## LiMnP4O12 (P1)
r²SCAN+U shifted to the HSE06 gap results
absorption threshold for vertical transitions at α = 1 μm⁻¹: 4.28 eV
calculated absorption onset relative to the band gap: 0.89 eV
absorption threshold for vertical transitions at α = 10 μm⁻¹: 4.55 eV
direct optical absorption coefficient α at λ = 589 nm: 0.00 per μm
limiting efficiency of a 0.5-micrometre-thick solar cell based on the direct absorption spectrum: 0.1 %

## MgP4O6Cl10 (P-1)
r²SCAN+rVV10 shifted to the HSE06 gap results
absorption threshold for vertical transitions at α = 1 μm⁻¹: 5.84 eV
calculated absorption onset relative to the band gap: 0.35 eV
absorption threshold for vertical transitions at α = 10 μm⁻¹: 7.21 eV
direct optical absorption coefficient α at λ = 589 nm: 0.00 per μm
limiting efficiency of a 0.5-micrometre-thick solar cell based on the direct absorption spectrum: 0.0 %

## NaBe2InF8 (C2/m)
r²SCAN shifted to the HSE06 gap results
absorption threshold for vertical transitions at α = 1 μm⁻¹: 7.42 eV
calculated absorption onset relative to the band gap: 0.54 eV
absorption threshold for vertical transitions at α = 10 μm⁻¹: 8.50 eV
direct optical absorption coefficient α at λ = 589 nm: 0.00 per μm
limiting efficiency of a 0.5-micrometre-thick solar cell based on the direct absorption spectrum: 0.0 %

## CaAl2Si2O7(OH)2·H2O (Pna21)
r²SCAN shifted to the HSE06 gap results
absorption threshold for vertical transitions at α = 1 μm⁻¹: 7.61 eV
calculated absorption onset relative to the band gap: 0.48 eV
absorption threshold for vertical transitions at α = 10 μm⁻¹: 8.66 eV
direct optical absorption coefficient α at λ = 589 nm: 0.00 per μm
limiting efficiency of a 0.5-micrometre-thick solar cell based on the direct absorption spectrum: 0.0 %

## InIBr4 (C2/c)
r²SCAN+rVV10 shifted to the HSE06 gap results
absorption threshold for vertical transitions at α = 1 μm⁻¹: 3.18 eV
calculated absorption onset relative to the band gap: 0.21 eV
absorption threshold for vertical transitions at α = 10 μm⁻¹: 3.30 eV
direct optical absorption coefficient α at λ = 589 nm: 0.00 per μm
limiting efficiency of a 0.5-micrometre-thick solar cell based on the direct absorption spectrum: 2.7 %

## Rb6Br5F (C2/m)
r²SCAN+rVV10 shifted to the HSE06 gap results
absorption threshold for vertical transitions at α = 1 μm⁻¹: 5.49 eV
calculated absorption onset relative to the band gap: 0.03 eV
absorption threshold for vertical transitions at α = 10 μm⁻¹: 6.49 eV
direct optical absorption coefficient α at λ = 589 nm: 0.00 per μm
limiting efficiency of a 0.5-micrometre-thick solar cell based on the direct absorption spectrum: 0.0 %

## ScBr3 (scandium bromide) (R-3)
r²SCAN+rVV10 shifted to the HSE06 gap results
absorption threshold for vertical transitions at α = 1 μm⁻¹: 4.39 eV
calculated absorption onset relative to the band gap: 0.21 eV
absorption threshold for vertical transitions at α = 10 μm⁻¹: 4.46 eV
direct optical absorption coefficient α at λ = 589 nm: 0.00 per μm
limiting efficiency of a 0.5-micrometre-thick solar cell based on the direct absorption spectrum: 0.0 %

## SnP2O7 (P21/c)
r²SCAN shifted to the HSE06 gap results
absorption threshold for vertical transitions at α = 1 μm⁻¹: 6.95 eV
calculated absorption onset relative to the band gap: 0.70 eV
absorption threshold for vertical transitions at α = 10 μm⁻¹: 7.34 eV
direct optical absorption coefficient α at λ = 589 nm: 0.00 per μm
limiting efficiency of a 0.5-micrometre-thick solar cell based on the direct absorption spectrum: 0.0 %

## GaAlF4 (C2/m)
r²SCAN+rVV10 shifted to the HSE06 gap results
absorption threshold for vertical transitions at α = 1 μm⁻¹: 4.95 eV
calculated absorption onset relative to the band gap: 0.47 eV
absorption threshold for vertical transitions at α = 10 μm⁻¹: 5.07 eV
direct optical absorption coefficient α at λ = 589 nm: 0.00 per μm
limiting efficiency of a 0.5-micrometre-thick solar cell based on the direct absorption spectrum: 0.0 %

## K3Sb(NO3)3F3 (Cmc21)
r²SCAN shifted to the HSE06 gap results
absorption threshold for vertical transitions at α = 1 μm⁻¹: 5.63 eV
calculated absorption onset relative to the band gap: 0.34 eV
absorption threshold for vertical transitions at α = 10 μm⁻¹: 6.33 eV
direct optical absorption coefficient α at λ = 589 nm: 0.00 per μm
limiting efficiency of a 0.5-micrometre-thick solar cell based on the direct absorption spectrum: 0.0 %

## Ba2Ga2SiO7 (P21)
r²SCAN shifted to the HSE06 gap results
absorption threshold for vertical transitions at α = 1 μm⁻¹: 5.38 eV
calculated absorption onset relative to the band gap: 0.29 eV
absorption threshold for vertical transitions at α = 10 μm⁻¹: 6.41 eV
direct optical absorption coefficient α at λ = 589 nm: 0.00 per μm
limiting efficiency of a 0.5-micrometre-thick solar cell based on the direct absorption spectrum: 0.0 %

## Tl2PbTa2O7 (I4/mmm)
r²SCAN shifted to the HSE06 gap results
absorption threshold for vertical transitions at α = 1 μm⁻¹: 3.71 eV
calculated absorption onset relative to the band gap: 0.69 eV
absorption threshold for vertical transitions at α = 10 μm⁻¹: 3.95 eV
direct optical absorption coefficient α at λ = 589 nm: 0.00 per μm
limiting efficiency of a 0.5-micrometre-thick solar cell based on the direct absorption spectrum: 0.4 %

## CoV2O6·2H2O (Pnma)
r²SCAN+U shifted to the HSE06 gap results
absorption threshold for vertical transitions at α = 1 μm⁻¹: 3.29 eV
calculated absorption onset relative to the band gap: 0.05 eV
absorption threshold for vertical transitions at α = 10 μm⁻¹: 3.94 eV
direct optical absorption coefficient α at λ = 589 nm: 0.00 per μm
limiting efficiency of a 0.5-micrometre-thick solar cell based on the direct absorption spectrum: 2.4 %

## Na2CaPbCl6 (sodium calcium lead chloride) (R3)
r²SCAN+rVV10 shifted to the HSE06 gap results
absorption threshold for vertical transitions at α = 1 μm⁻¹: 5.34 eV
calculated absorption onset relative to the band gap: 0.01 eV
absorption threshold for vertical transitions at α = 10 μm⁻¹: 5.61 eV
direct optical absorption coefficient α at λ = 589 nm: 0.00 per μm
limiting efficiency of a 0.5-micrometre-thick solar cell based on the direct absorption spectrum: 0.0 %

## CaAlH5 (P21/c)
r²SCAN shifted to the HSE06 gap results
absorption threshold for vertical transitions at α = 1 μm⁻¹: 4.40 eV
calculated absorption onset relative to the band gap: 0.77 eV
absorption threshold for vertical transitions at α = 10 μm⁻¹: 4.90 eV
direct optical absorption coefficient α at λ = 589 nm: 0.00 per μm
limiting efficiency of a 0.5-micrometre-thick solar cell based on the direct absorption spectrum: 0.0 %

## RbAgCu2Cl4 (rubidium silver copper chloride) (I222)
r²SCAN+rVV10 shifted to the HSE06 gap results
absorption threshold for vertical transitions at α = 1 μm⁻¹: 4.37 eV
calculated absorption onset relative to the band gap: 1.08 eV
absorption threshold for vertical transitions at α = 10 μm⁻¹: 4.89 eV
direct optical absorption coefficient α at λ = 589 nm: 0.00 per μm
limiting efficiency of a 0.5-micrometre-thick solar cell based on the direct absorption spectrum: 0.0 %

## In3SBr7 (P3m1)
r²SCAN+rVV10 shifted to the HSE06 gap results
absorption threshold for vertical transitions at α = 1 μm⁻¹: 3.37 eV
calculated absorption onset relative to the band gap: 0.08 eV
absorption threshold for vertical transitions at α = 10 μm⁻¹: 3.99 eV
direct optical absorption coefficient α at λ = 589 nm: 0.00 per μm
limiting efficiency of a 0.5-micrometre-thick solar cell based on the direct absorption spectrum: 1.8 %

## C6H22B10Ge2 (P2/c)
r²SCAN+rVV10 shifted to the HSE06 gap results
absorption threshold for vertical transitions at α = 1 μm⁻¹: 5.89 eV
calculated absorption onset relative to the band gap: 0.04 eV
absorption threshold for vertical transitions at α = 10 μm⁻¹: 5.98 eV
direct optical absorption coefficient α at λ = 589 nm: 0.00 per μm
limiting efficiency of a 0.5-micrometre-thick solar cell based on the direct absorption spectrum: 0.0 %

## K2CuTaSe4 (potassium copper tantalum selenide) (Fddd)
r²SCAN+rVV10 shifted to the HSE06 gap results
absorption threshold for vertical transitions at α = 1 μm⁻¹: 3.07 eV
calculated absorption onset relative to the band gap: 0.18 eV
absorption threshold for vertical transitions at α = 10 μm⁻¹: 3.28 eV
direct optical absorption coefficient α at λ = 589 nm: 0.00 per μm
limiting efficiency of a 0.5-micrometre-thick solar cell based on the direct absorption spectrum: 3.9 %

## C10H10Br4I2N2O2U (P-1)
r²SCAN+rVV10 shifted to the HSE06 gap results
absorption threshold for vertical transitions at α = 1 μm⁻¹: 3.64 eV
calculated absorption onset relative to the band gap: 0.13 eV
absorption threshold for vertical transitions at α = 10 μm⁻¹: 3.83 eV
direct optical absorption coefficient α at λ = 589 nm: 0.00 per μm
limiting efficiency of a 0.5-micrometre-thick solar cell based on the direct absorption spectrum: 0.8 %

## C2H8Cl3MnN (P21/c)
r²SCAN+rVV10 shifted to the HSE06 gap results
absorption threshold for vertical transitions at α = 1 μm⁻¹: 5.58 eV
calculated absorption onset relative to the band gap: 0.06 eV
absorption threshold for vertical transitions at α = 10 μm⁻¹: 5.77 eV
direct optical absorption coefficient α at λ = 589 nm: 0.00 per μm
limiting efficiency of a 0.5-micrometre-thick solar cell based on the direct absorption spectrum: 0.0 %

## Y2P4O13 (C2221)
r²SCAN shifted to the HSE06 gap results
absorption threshold for vertical transitions at α = 1 μm⁻¹: 8.22 eV
calculated absorption onset relative to the band gap: 0.61 eV
absorption threshold for vertical transitions at α = 10 μm⁻¹: 8.40 eV
direct optical absorption coefficient α at λ = 589 nm: 0.00 per μm
limiting efficiency of a 0.5-micrometre-thick solar cell based on the direct absorption spectrum: 0.0 %

## RbPuSn2Br8 (rubidium plutonium tin bromide) (P-1)
r²SCAN+rVV10 shifted to the HSE06 gap results
absorption threshold for vertical transitions at α = 1 μm⁻¹: 3.51 eV
calculated absorption onset relative to the band gap: 0.56 eV
absorption threshold for vertical transitions at α = 10 μm⁻¹: 5.16 eV
direct optical absorption coefficient α at λ = 589 nm: 0.00 per μm
limiting efficiency of a 0.5-micrometre-thick solar cell based on the direct absorption spectrum: 0.8 %

## Ca3PbCl8 (calcium lead chloride) (R-3m)
r²SCAN+rVV10 shifted to the HSE06 gap results
absorption threshold for vertical transitions at α = 1 μm⁻¹: 5.52 eV
calculated absorption onset relative to the band gap: 0.35 eV
absorption threshold for vertical transitions at α = 10 μm⁻¹: 5.52 eV
direct optical absorption coefficient α at λ = 589 nm: 0.00 per μm
limiting efficiency of a 0.5-micrometre-thick solar cell based on the direct absorption spectrum: 0.0 %

## BaAg2SiF8 (P2/m)
r²SCAN shifted to the HSE06 gap results
absorption threshold for vertical transitions at α = 1 μm⁻¹: 5.83 eV
calculated absorption onset relative to the band gap: 1.62 eV
absorption threshold for vertical transitions at α = 10 μm⁻¹: 7.70 eV
direct optical absorption coefficient α at λ = 589 nm: 0.00 per μm
limiting efficiency of a 0.5-micrometre-thick solar cell based on the direct absorption spectrum: 0.0 %

## Ge2ON2 (Cmc21)
r²SCAN shifted to the HSE06 gap results
absorption threshold for vertical transitions at α = 1 μm⁻¹: 4.73 eV
calculated absorption onset relative to the band gap: 0.61 eV
absorption threshold for vertical transitions at α = 10 μm⁻¹: 5.40 eV
direct optical absorption coefficient α at λ = 589 nm: 0.00 per μm
limiting efficiency of a 0.5-micrometre-thick solar cell based on the direct absorption spectrum: 0.0 %

## C10H12F8 (P21/c)
r²SCAN+rVV10 shifted to the HSE06 gap results
absorption threshold for vertical transitions at α = 1 μm⁻¹: 9.11 eV
calculated absorption onset relative to the band gap: 0.30 eV
absorption threshold for vertical transitions at α = 10 μm⁻¹: 10.47 eV
direct optical absorption coefficient α at λ = 589 nm: 0.00 per μm
limiting efficiency of a 0.5-micrometre-thick solar cell based on the direct absorption spectrum: 0.0 %

## RbKAgH3 (rubidium potassium silver hydride) (P21/m)
r²SCAN shifted to the HSE06 gap results
absorption threshold for vertical transitions at α = 1 μm⁻¹: 3.34 eV
calculated absorption onset relative to the band gap: 0.12 eV
absorption threshold for vertical transitions at α = 10 μm⁻¹: 3.69 eV
direct optical absorption coefficient α at λ = 589 nm: 0.00 per μm
limiting efficiency of a 0.5-micrometre-thick solar cell based on the direct absorption spectrum: 1.9 %

## C8H9BrN2O (P21)
r²SCAN+rVV10 shifted to the HSE06 gap results
absorption threshold for vertical transitions at α = 1 μm⁻¹: 5.09 eV
calculated absorption onset relative to the band gap: 0.42 eV
absorption threshold for vertical transitions at α = 10 μm⁻¹: 5.14 eV
direct optical absorption coefficient α at λ = 589 nm: 0.00 per μm
limiting efficiency of a 0.5-micrometre-thick solar cell based on the direct absorption spectrum: 0.0 %

## Tl3PuF7 (thallium plutonium fluoride) (Cm)
r²SCAN shifted to the HSE06 gap results
absorption threshold for vertical transitions at α = 1 μm⁻¹: 3.19 eV
calculated absorption onset relative to the band gap: 0.06 eV
absorption threshold for vertical transitions at α = 10 μm⁻¹: 5.92 eV
direct optical absorption coefficient α at λ = 589 nm: 0.00 per μm
limiting efficiency of a 0.5-micrometre-thick solar cell based on the direct absorption spectrum: 2.0 %

## Cs2LiCaBr5 (Cmc21)
r²SCAN+rVV10 shifted to the HSE06 gap results
absorption threshold for vertical transitions at α = 1 μm⁻¹: 5.73 eV
calculated absorption onset relative to the band gap: 0.19 eV
absorption threshold for vertical transitions at α = 10 μm⁻¹: 6.49 eV
direct optical absorption coefficient α at λ = 589 nm: 0.00 per μm
limiting efficiency of a 0.5-micrometre-thick solar cell based on the direct absorption spectrum: 0.0 %

## Rb2AgBaCl5 (Cmc21)
r²SCAN+rVV10 shifted to the HSE06 gap results
absorption threshold for vertical transitions at α = 1 μm⁻¹: 4.62 eV
calculated absorption onset relative to the band gap: 0.05 eV
absorption threshold for vertical transitions at α = 10 μm⁻¹: 6.63 eV
direct optical absorption coefficient α at λ = 589 nm: 0.00 per μm
limiting efficiency of a 0.5-micrometre-thick solar cell based on the direct absorption spectrum: 0.0 %